Computed values

Crystal & System & Functional & Remark & Built-in voltage (top electron barrier minus bottom, at zero displacement field) [V] \\
\hline
Al(111)/w-Al$_{0.67}$Sc$_{0.33}$N(0001)/Al(111) capacitor in short circuit & 8 cation planes thick, ordered alloy with zigzag chains of the rarer cation, fcc Al strained to fit the film, abrupt single-domain model, with 1/3 N removed and 1/3 O added for each outermost cation at its top interface & PBEsol on r²SCAN+rVV10 geometries & not checked against measurements; an electrode reconstructed; a band edge may be pinned at the Fermi level; such voltages were far off in lab checks, mostly with the wrong sign & -0.34 \\
(001)-oriented polar orthorhombic Hf$_{0.5}$Zr$_{0.5}$O$_2$ (space group Pca2_1) between short-circuited (110)-oriented molybdenum electrodes & 8 cation planes thick, ordered alloy, bcc Mo strained to fit the film, abrupt single-domain model, polarization counted from cubic fluorite, with W in place of all the outermost cations and 1 O added for each outermost cation at its top interface & TASK on r²SCAN+rVV10 geometries & not checked against measurements; such voltages were far off in lab checks, mostly with the wrong sign & 0.43 \\
(001)-oriented polar orthorhombic Hf$_{0.5}$Zr$_{0.5}$O$_2$ (space group Pca2_1) between short-circuited (110)-oriented tungsten electrodes & 8 cation planes thick, ordered alloy, bcc W strained to fit the film, abrupt single-domain model, polarization counted from cubic fluorite, with Ta in place of all the outermost cations and 1/2 O added for each outermost cation at its top interface & r²SCAN+rVV10 & not checked against measurements; such voltages were far off in lab checks, mostly with the wrong sign & -0.19 \\
a shorted capacitor of polar (Pca21) Hf0.5Zr0.5O2 (111) between Ru(0001) electrodes & 6 cation planes thick, ordered alloy, hcp Ru strained to fit the film, abrupt single-domain model, polarization counted from cubic fluorite, with Si in place of all the outermost cations at its top interface & TASK on r²SCAN+rVV10 geometries & not checked against measurements; such voltages were far off in lab checks, mostly with the wrong sign & 0.11 \\
TiN/Al$_{0.67}$Sc$_{0.33}$N/TiN stack in short circuit ((0001)-oriented wurtzite film, Ti-terminated (111) electrodes) & 8 cation planes thick, ordered alloy with zigzag chains of the rarer cation, rock-salt TiN strained to fit the film, abrupt single-domain model, with 1/3 N removed for each outermost cation at its top interface & TASK on r²SCAN+rVV10 geometries & not checked against measurements; the electrode is strained by up to 5.6%; such voltages were far off in lab checks, mostly with the wrong sign & -0.70 \\
tetragonal P4mm PbTiO$_3$(001) ferroelectric capacitor with Pt(001) electrodes under short-circuit boundary conditions & 17 cation planes thick, ending in PbO, fcc Pt strained to fit the film, abrupt single-domain model, with Sr in place of all the outermost cations at its top interface & PBEsol on r²SCAN+rVV10 geometries & not checked against measurements; carriers spilled into the film in r2SCAN+rVV10, so barriers and fields reflect a pinned band edge, not the interface; such voltages were far off in lab checks, mostly with the wrong sign & -0.44 \\
ferroelectric Pca2_1 Hf$_{0.5}$Zr$_{0.5}$O$_2$(001) film sandwiched between Ti-terminated TiN(111) electrodes under short-circuit conditions & 8 cation planes thick, ordered alloy, rock-salt TiN strained to fit the film, abrupt single-domain model, polarization counted from cubic fluorite, with 1/6 O added for each outermost cation at its top interface & PBEsol on r²SCAN+rVV10 geometries & not checked against measurements; sensitive to spin; such voltages were far off in lab checks, mostly with the wrong sign & 0.11 \\
Pt(111)/w-Al$_{0.67}$Sc$_{0.33}$N(0001)/Pt(111) capacitor in short circuit & 8 cation planes thick, ordered alloy with zigzag chains of the rarer cation, fcc Pt strained to fit the film, abrupt single-domain model, with 2/3 N added for each outermost cation at its top interface & r²SCAN+rVV10 & not checked against measurements; an electrode reconstructed; such voltages were far off in lab checks, mostly with the wrong sign & 0.30 \\